TiMoSe4 (space group P-6m2) / PBE+D3(BJ) / heat of formation: -0.8 eV atom⁻¹
SSeTeZn3 (space group Cm) / r²SCAN (remark: doubtful: it includes the strain energy of another functional's geometry) / heat of formation: -0.8 eV atom⁻¹
Hg2SSe2TeZn2 (space group R3m), 1 + 1 superlattice / r²SCAN+SOC (remark: doubtful: it includes the strain energy of another functional's geometry) / heat of formation: -0.5 eV atom⁻¹
AlAs2GaIn2Sb2 (space group Pm), 1 + 1 superlattice / optB88-vdW (remark: doubtful: it includes the strain energy of another functional's geometry) / heat of formation: -0.2 eV atom⁻¹